MoSSe3W (P3m1) | HSE06@PBE | calculated smallest valence-to-conduction band gap at the same k-point 2.050 eV